Simulation summary

crystal; space group; case; method; remark; result
Sc2Se3; C2/c; -; DFT-PBEsol; -; volume per atom 23.2 Å³/atom
monoclinic RbSnInBr2Cl4; No. 5; -; DFT-HSE06; -; volume per atom 36.3 Å³/atom
Zr2Mg3Ge; Pmm2; -; DFT-r2SCAN; -; volume per atom 20.5 Å³/atom
MgZn3S3Se; Amm2; -1% biaxial strain in the (001) plane; PET-OMAD-S (machine-learned potential); -; volume per atom 20.7 Å³/atom
rhombohedral W2GaC; No. 160; biaxial ε_∥ = +2.4%, (0001) plane; rMS-RPBEl; doubtful; strain-induced change in total energy 8.916 meV/atom
tetragonal Rb2NaInF6; No. 87; biaxial ε_∥ = +1.2%, (110) plane; DFT-PBEsol; -; volume per atom 16.7 Å³/atom
monoclinic SrZn2Cl6; No. 12; -; SevenNet-0+D3(BJ) (machine-learned potential); -; formation enthalpy -1.69 eV/atom
trigonal RbMgSbCl6; No. 149; -; AM05; -; effective mass of electrons 1.35 m_0
rhombohedral VSn2S3Se3; No. 146; biaxial ε_∥ = -1.2%, (0001) plane; rVV10; -; volume per atom 23.7 Å³/atom
costibite CoSbS; Pmn21; -; DFT-HSE06; -; formation enthalpy -0.37 eV/atom
K2ZnGeCl6; R3; -1.5% biaxial strain in the (10-10) plane; B3LYP; without LO-TO splitting; highest phonon wavenumber at q = 0 (without LO–TO splitting) 334 cm^-1
tetragonal ordered Hf0.5Zr0.5RuSb; No. 115; ε_[110] = +1.2%, uniaxial; LAK; -; volume per atom 21.7 Å³/atom
orthorhombic Ti2WAl5; No. 47; -; MACE-MPA-0 (machine-learned potential); -; "arithmetic mean of the Voigt and Reuss shear moduli 62.32 GPa; Hill-averaged Young's modulus 163.1 GPa; ν_VRH 0.308; longitudinal wave speed c_L in a polycrystal 6.374 km s⁻¹; polycrystalline shear wave velocity 3.357 km s⁻¹; elastic Debye temperature θ_D 447.6 K"
hexagonal Ag2Zn4AlSi; No. 187; -; TASK; -; density of electronic states g(E) within roughly 0.2 eV on either side of the Fermi level 0.267 states/eV per atom
HfSi2GeO8; Cmm2; -; DFT-r2SCAN; -; "unit-cell parameter a 6.114 angstrom; b 6.326 angstrom; cell length c 5.783 angstrom; mass density 6.463 g/cm³; mean nearest-neighbor separation 1.816 angstrom"
tetragonal Rh5Cu; No. 123; at p = 8 GPa; DFT-PBEsol; -; density of electronic states g(E) within roughly 0.2 eV on either side of the Fermi level 1.230 states/eV per atom
tetragonal HfRh2Ga; No. 139; -; DFT-PBEsol; -; "in-plane ρ_0 × λ (⊥ c) 90.22 10⁻¹⁶ Ω m²; (ρλ)_c 5.775 10⁻¹⁶ Ω m²; ν_VRH 0.336; longitudinal wave speed c_L in a polycrystal 4.994 km s⁻¹; polycrystalline shear wave velocity 2.485 km s⁻¹; elastic Debye temperature θ_D 336.1 K"
orthorhombic Cs2CaTe2; No. 72; -; PET-OMAD-S (machine-learned potential); -; volume per atom 48.3 Å³/atom
monoclinic Zr2TaSe4Te2; No. 12; -; M11-L; -; calculated band-gap energy 0.00 eV
tetragonal AlMo7; No. 123; -; DFT-HSE06; -; "elastic stiffness constant C33 399.7 GPa; elastic stiffness constant C44 111.3 GPa; ν_VRH 0.302; longitudinal wave speed c_L in a polycrystal 6.582 km s⁻¹; polycrystalline shear wave velocity 3.506 km s⁻¹; elastic Debye temperature θ_D 469.8 K"
CsCl-type FeV; -; biaxial ε_∥ = -3%, (001) plane; DFT-r2SCAN; doubtful; lowest optical-branch frequency at the BZ center (negative for an imaginary mode) 214.1 cm^-1
ZnCd2STe2; P3m1; -; PBEsol+SOC; -; volume per atom 28.9 Å³/atom
orthorhombic LuGaTe3; No. 36; same cell size and shape as ScGaTe3; DD-PBE0; -; calculated minimum direct band gap 0.837 eV
monoclinic Cs6H4IBr; No. 12; -; DFT-r2SCAN; -; volume per atom 39.3 Å³/atom
Ti2FeIr2CuGa2; P-4m2; -; DFT-r2SCAN; -; lowest optical-branch frequency at the BZ center (negative for an imaginary mode) 93.33 cm^-1
hexagonal KAs4O6I; No. 191; -; vdW-DF-C09; -; calculated band-gap energy 2.24 eV
rhombohedral BaIrNiGa; No. 160; -; MACE-MPA-0 (machine-learned potential); -; "elastic stiffness constant C44 4.48 GPa; ν_VRH 0.391"
VWS4; Amm2; -; rVV10; -; formation enthalpy -0.94 eV/atom
tetragonal Nb2Ag; No. 140; -; r2SCAN+D3(BJ)-ATM; -; formation enthalpy 0.48 eV/atom
monoclinic TaPd2; No. 12; -; rVV10; -; density of electronic states g(E) within roughly 0.4 eV on either side of the Fermi level 0.593 states/eV per atom
hexagonal InCdSb; No. 186; -; DFT-HSE06; -; bulk modulus B_0 37 GPa
Cd2ScGe; P4/mmm; -; DFT-HSE06; -; calculated band-gap energy 0.00 eV